According to MACE-MPA-0 (machine-learned potential), PbCu2O3 [Cmmm, orthorhombic] has an average volume per atom of 14.3 A^3/atom.